DFT results

DD-PBE0 on HSE06 geometries predicts that $\mathrm{Co_{Al}}$ in AlN (charge -1, spin 3/2, about C3v symmetry, nucleus: Al with 4 N at 1.86 to 1.90 Å, 3.07 Å from the atom with the most spin, mean of 3 alike) (remark: the isotropic part lacks core polarization) has a ²⁷Al Fermi contact coupling A$_{iso}$ of 0.98 MHz and a ²⁷Al dipolar hyperfine coupling b (A$_{∥}$ = a$_{iso}$ + 2b) of 0.64 MHz.
HSE06 predicts that $\mathrm{Mo_{Al}}$ in alpha-Al$_{2}$O$_{3}$ (charge 0, spin 3/2, about C3 symmetry, nucleus: Al with 6 O at 1.85 to 2.00 Å, 3.53 Å from the atom with the most spin, mean of 3 alike) (remark: the isotropic part lacks core polarization) has a ²⁷Al Fermi contact coupling A$_{iso}$ of 5.34 MHz and a ²⁷Al dipolar hyperfine coupling b (A$_{∥}$ = a$_{iso}$ + 2b) of 0.71 MHz.